Simulation summary

single Ni atom adsorbed on Ta(110) at a biaxial strain of −3%
functional: r2SCAN+rVV10
adatom–Ta bond length (shortest) at the most stable site: 2.43 Å
adatom height at the lowest-energy site, relative to the outermost atom of the clean surface: 1.76 Å
Bader charge at the lowest-energy site: -0.63 e
Hirshfeld spin moment (absolute value) of the adsorbed atom at its global-minimum adsorption site: 0.00 μB